First-principles data

With AM05+U, we obtain for substitutional Nb on the vanadium site (site 2 of 2) in orthorhombic MoV₂HfO₁₀ in Pmn2₁ (1 in 4) a theoretical largest energy gap near the Fermi level of 2.346 eV and a theoretical ε(lowest unoccupied) − ε(highest occupied) of 2.346 eV.

Calculations on orthorhombic BeGeP₂ in Fdd2 with hybrid DFT (HSE06) yield a lowest photon energy hν with α ≥ 10 μm⁻¹ of 3.491 eV, a reflectivity at 589 nm of 26.88 %, a 589 nm refractive index of 3.153, an optical constant k at λ = 589 nm of 0.000, a 193 nm refractive index of 2.442 and an optical constant k at λ = 193 nm of 3.066.

Calculations on ScAuIn in P-6m2 with DFT-PBEsol yield an elastic modulus C13 of 54.29 GPa, an elastic modulus C33 of 124.2 GPa, an elastic modulus C44 of 36.21 GPa, a νH of 0.322, an aggregate compressional wave velocity VP of 3.931 km/s and a polycrystalline shear wave velocity of 2.015 km/s.

With optB88-vdW, we obtain for the neutral Mo vacancy (site 5 of 5) in orthorhombic Mo₁₁W in Immm (24-atom cell, W-rich) (remark: doubtful: it includes the strain energy of another functional's geometry) a defect formation enthalpy ΔHf of 2.8 eV.

With optB88-vdW, we obtain for a 2D sheet of monoclinic BiInS in C2/m (3 layers) a directional harmonic mean hole mass ⟨1/mh*⟩⁻¹ of 0.172 m_0.

With r2SCAN+SOC, we obtain for the (001) tetragonal CuPt₂ surface in I4/mmm (5.6 Å film) an electronic density of states near the Fermi level (within about 0.2 eV) of 1.627 states/eV per atom.

With PET-OMAD-S (machine-learned potential), we obtain for monoclinic Hg₂Cd₅MgSe₈ in Cm a compression modulus of 50 GPa.

With hybrid DFT (HSE06), we obtain for Ca2NiN2 in I4/mmm a theoretical largest energy gap near the Fermi level of 2.465 eV, a theoretical ε(lowest unoccupied) − ε(highest occupied) of 2.465 eV and a max. atomic spin moment ms of 1.320 μB.

Calculations on substitutional As on the Ir site (site 1 of 2) in orthorhombic IrTa in Pmma (1 in 12) with HISS yield an electronic density of states near the Fermi level (within about 0.4 eV) of 0.538 states/eV per atom.

With r2SCAN+D3(BJ), we obtain for rhombohedral Bi₁₀Te₃ in R3̄m an electronic density of states near the Fermi level (within about 0.4 eV) of 0.148 states/eV per atom.

With DFT-PBEsol, we obtain for Fe2ZrSi2 in I4/mmm a unit cell dimension a of 3.807 angstrom, a cell length c of 9.262 angstrom, a mass per unit volume of 6.410 g/cm³, an average nearest-neighbor distance ⟨dNN⟩ of 2.359 angstrom and a minimum distance between any two atoms of 2.213 angstrom.

With DFT (r2SCAN), we obtain for the (110) orthorhombic Ba₄P₂O surface in Cmce (13.0 Å film) an ionization potential (IP) of 2.4 eV.

Calculations on substitutional Mg on the Ag site in tetragonal AgPd₅Y₂ in I4/mmm (1 in 4) with hybrid DFT (HSE06) (remark: doubtful) yield an electronic density of states near the Fermi level (within about 0.4 eV) of 0.137 states/eV per atom.

With DFT-PBEsol, we obtain for substitutional Ni on the Co site (3-fold site) in triclinic Co₂Rb₅O₄ in P1̄ (1 in 8) a ΔE_sub of 0.1 eV.

Calculations on trigonal Al₄YMg in P3̄m1 with PET-OMat-S (machine-learned potential) yield an atomic volume of 19 Å3/atom.

Calculations on the neutral Bi vacancy in monoclinic BiCsO₂ in C2/c (32-atom cell) with DFT-PBEsol (remark: doubtful) yield a theoretical largest energy gap near the Fermi level of 0.923 eV.

Calculations on B substituting for Al in In3Ga3Al2N8 in C222 (1 in 4) with DFT (r2SCAN) yield a theoretical largest energy gap near the Fermi level of 1.375 eV and a theoretical ε(lowest unoccupied) − ε(highest occupied) of 1.375 eV.

With HSEsol, we obtain for Y2Co3Al in R-3m an electronic density of states near the Fermi level (within about 0.4 eV) of 0.486 states/eV per atom.

With hybrid DFT (HSE06), we obtain for substitutional Pt on the Si site in rutile-type SiO₂ (1 in 16) a unit cell dimension a of 4.205 angstrom, a cell length c of 2.694 angstrom, a mean distance between the dopant and its 6 nearest neighbours of 1.932 angstrom and a change in average atomic volume of 2.412 %.

Calculations on the (001) orthorhombic Zn₂PdBa surface in Cmcm (3.8 Å film) with r2SCAN+SOC yield an electron work function of 3.5 eV.

With hybrid DFT (HSE06), we obtain for BaSrBi2NiTe2O12 in R3 a theoretical bandgap of 4.3 eV.

With DSH, we obtain for Ga7AlP3As5 in Cm a theoretical largest energy gap near the Fermi level of 1.949 eV and a theoretical ε(lowest unoccupied) − ε(highest occupied) of 1.949 eV.

Calculations on the (010) surface of RbC in Pnma (11.7 Å film) with DFT (r2SCAN) yield an electron affinity (EA) of 0.5 eV.

With hybrid DFT (HSE06), we obtain for Sb substituting for Nb (13-fold site) in a sheet of Nb2Se (1 in 16) (remark: doubtful) an electron work function of 4.0 eV.

Calculations on the (001) cubic HfGe surface in Fm3̄m (5.4 Å film) with DFT-PBEsol (remark: doubtful) yield an electron work function of 4.5 eV.

With MACE-MPA-0 (machine-learned potential), we obtain for tetragonal PtIrSc₂ in P4/mmm a lowest zone-center optical phonon frequency (negative if imaginary) of 80.78 cm^-1.

With DFT (r2SCAN), we obtain for monoclinic Al₂W₃Nb₂Ta in C2 a mass per unit volume of 12.36 g/cm³, an average nearest-neighbor distance ⟨dNN⟩ of 2.604 angstrom, a unit cell dimension a of 7.154 angstrom, a lattice constant b of 7.172 angstrom, a cell length c of 5.092 angstrom and an angle β between the conventional lattice vectors a and c of 90.35 °.

Calculations on the (112̄0) trigonal In₄PAsSb₂ surface in P3m1 (8.8 Å film) with r2SCAN+rVV10 (remark: doubtful: it includes the strain energy of another functional's geometry) yield a surface formation energy of 0.5 J/m2.

Calculations on Zn4SeTeS2 in Cm with DFT (LDA) yield an electron band mass of 0.14 m_0.

With DFT (r2SCAN), we obtain for a neutral O vacancy (next to 1 Fe and 1 Ta) in Ba3FeTa2O9 in P-3m1 (30-atom cell, from the pure elements) (remark: doubtful: the reference from which the result counts may be unsound) a defect formation enthalpy ΔHf of 6.2 eV.

With r2SCAN+rVV10, we obtain for the (101̄1) hexagonal Co₅Ge₃ surface in P6₃/mcm (9.3 Å film) a net spin moment of 0.8 Bohr magnetons per atom.

With hybrid DFT (HSE06), we obtain for tetragonal RuWTi₂ in P4/mmm an electronic density of states near the Fermi level (within about 0.4 eV) of 0.636 states/eV per atom.